Calculations on a free-standing 1.12 nm thick (101) film of CuAl2 [I4/mcm] (18 atomic layers, both faces Al-terminated and cut 0.34 Å above the next Cu layer, with 4.3 O atoms/nm² adsorbed in an ordered layer on the top face, 300 K, current along [1-1-1]) with RPBE on rescaled r2SCAN geometries (remark: not checked against measurements; for the clean film: partly reconstructed from the ideal cut) yield a ballistic conductance relative to the clean film along the same crystal direction of 0.835.